Computed values

Q: What does DD-r2SCAN give for W at the Hf position in hafnium dioxide (HfO₂) (Pca2₁) (most stable geometry for each charge state) (remark: the supercell may bias an open shell's anisotropy; not checked against measurements)?
A: The lowest principal value of the elastic dipole (positive if it expands the crystal) (charge +1, Fermi level at the valence band top) is -9.1 eV, the middle principal value of the elastic dipole (positive if it expands the crystal) (charge +1, Fermi level at the valence band top) is -7.0 eV and the highest principal value of the elastic dipole (positive if it expands the crystal) (charge +1, Fermi level at the valence band top) is -4.0 eV.

Q: What does r2SCAN give for the Cu interstitial adjacent to a substitutional Ga atom in c-elemental silicon (most stable geometry for each charge state)?
A: The lowest principal value of the elastic dipole (positive if it expands the crystal) (charge 0) is 4.2 eV, the middle principal value of the elastic dipole (positive if it expands the crystal) (charge 0) is 4.2 eV and the highest principal value of the elastic dipole (positive if it expands the crystal) (charge 0) is 5.1 eV.

Q: What does PBEsol give for the Ni interstitial in 2H-aluminium nitride (in the most stable geometry along its diffusion pathway) (remark: the supercell may bias an open shell's anisotropy; not checked against measurements)?
A: The lowest principal value of the elastic dipole (positive if it expands the crystal) (charge +2, Fermi level at the valence band top) is 5.7 eV, the middle principal value of the elastic dipole (positive if it expands the crystal) (charge +2, Fermi level at the valence band top) is 5.7 eV and the highest principal value of the elastic dipole (positive if it expands the crystal) (charge +2, Fermi level at the valence band top) is 17.6 eV.

Q: What does HSE06 give for Sn at the Ga position adjacent to Li at the Zn position in indium gallium zinc oxide (InGaZnO₄) (P2/m) (cations ordered, energetically most favourable configuration at each charge) (remark: not checked against measurements)?
A: The lowest principal value of the elastic dipole (positive if it expands the crystal) (charge 0) is 5.3 eV, the middle principal value of the elastic dipole (positive if it expands the crystal) (charge 0) is 5.6 eV and the highest principal value of the elastic dipole (positive if it expands the crystal) (charge 0) is 5.9 eV.